r2SCAN+rVV10 predicts that ordered ZnTe$_{0.5}$Se$_{0.5}$ (#8) has a rms displacement along one axis at 298 K (Zn) of 0.119 Å, a rms displacement along one axis at 298 K (Te) of 0.103 Å and a rms displacement along one axis at 298 K (Se) of 0.102 Å. r2SCAN predicts that TeO3 (P6322) has a rms displacement along one axis at 298 K (Te) of 0.047 Å and a rms displacement along one axis at 298 K (O) of 0.070 Å.